DFT results

amorphous HfO2 with 6.7 OH per nm², C atom (bonded to O and Co; one of 3 alike) of intact adsorbed Co(CO)3(NO), coverage 0.84 per nm² by r²SCAN on r²SCAN+rVV10 geometries (remark: one small patch, and a learned potential made the glass) → range of initial-state C 1s core-level shifts among like atoms (max − min) 0.16 eV